BaNiSn$_3$ (I4mm, No. 107), compare: mixture by BEEF-vdW against the same mixture → BEEF-vdW decomposition energy ΔE$_d$ (compound minus competing-phase mixture) -20 meV/atom